Simulation summary

ZnPb₃S₂Se₂ (Pmm2) by HISS -> mean electron mass 0.15 electron masses
corundum-type indium sulphide, +0.5% biaxial strain in the (10-10) plane by DFT-PBEsol -> energy relative to the unstrained cell 0.373 meV/atom, mean in-plane stress, positive in tension 0.544 GPa
TiAl₇ (P2/m) by PET-OMAD-S (machine-learned potential) -> bulk modulus 89 GPa
HfSn₃SSe₇ (P3m1), -2.4% biaxial strain in the (0001) plane by HSE06+D3(BJ) -> volume 23.3 Å³ per atom
In₂AlGaB₂N₆ (P1), at 1.5 GPa by HISS+SOC -> theoretical smallest direct gap 3.979 eV
SiSe₂O₆ (P2₁/c) by DFT-PBEsol -> energy of formation -1.46 eV per atom
Ca₂AuB (R3m), on the lattice of Ca2IrB by rSCAN -> theoretical band gap 0.00 eV
GeZr₃C₃Sn (Amm2) by DFT-HSE06 -> energy of formation 0.26 eV per atom
YNiCuSi₂ (I4̄m2) by TM -> theoretical band gap 0.00 eV
PtSnTe₃S (P3m1) by rVV10 (remark: without LO-TO splitting) -> top optical phonon 208 cm⁻¹
B₂CS (I4̄2d) by DFT-r2SCAN -> static permittivity 8.9
SrLuPt₂Ga₂ (P3̄m1) by AM05 -> density of states within about 0.2 eV of the Fermi level 0.525 states/eV per atom
Sr₃Ga₃Ge₂SbO₁₄ (P321) by DFT-HSE06 -> volume 13.6 Å³ per atom
CdY₃N (Pmmm) by DFT-r2SCAN -> lowest optical phonon at the zone centre (negative if imaginary) 60.03 cm⁻¹
ZrVS₄ (Cm) by DFT (LDA) -> energy of formation -1.41 eV per atom
CsRb₂Au₃Br₆ (C2/m), on the lattice of CsK2Au3Br6 by B1WC -> theoretical smallest direct gap 4.591 eV
CdZrZn2 (P4/mmm) by DFT-HSE06 -> energy of formation -0.16 eV per atom
H₂AsPZrO₆ (P3m1) by HSE06+D3 -> volume 13.4 Å³ per atom
In₅AlAs₃Bi₃ (P3m1), -2% uniaxial strain along [11-20] by DFT-HSE06 -> theoretical band gap 0.00 eV
Rh₂AlSi₂ (P3̄m1) by MACE-MPA-0 (machine-learned potential) -> bulk modulus 184 GPa
K₂S (dipotassium sulfide) (P4₂/mnm) by DFT-PBEsol (remark: without LO-TO splitting) -> top optical phonon 194 cm⁻¹
Cs₂SeF₂Cl₄ (I4/mmm), +2.25% uniaxial strain along [110], other dimensions held by r2SCAN+SOC -> energy relative to the unstrained cell 0.755 meV/atom, uniaxial stress, positive in tension 0.362 GPa
Cu (copper) by DFT-r2SCAN -> bulk modulus 161 GPa [experimental value: bulk modulus 137.8 GPa]
Pd₂Te₂IBr₃ (Pm) by LDA+SOC (remark: doubtful: it includes the strain energy of another functional's geometry) -> energy of formation -0.57 eV per atom